| formula | space group | method | enthalpy of formation [eV atom⁻¹] |
|---|---|---|---|
| SbInO3 | R3c | MACE-MPA-0 (machine-learned potential) | -1.54 |